First-principles data

MACE-MPA-0 (machine-learned potential) gives InGa2 (space group I4/mmm) (on the lattice of InSn2) (remark: doubtful: it relaxed to a cell whose proportions differ from the given one's by over 8%) an elastic constant C11 of 8.40 GPa, an elastic constant C12 of 8.87 GPa, an elastic constant C13 of 6.76 GPa, an elastic constant C33 of 7.94 GPa and an elastic constant C44 of -1.33 GPa.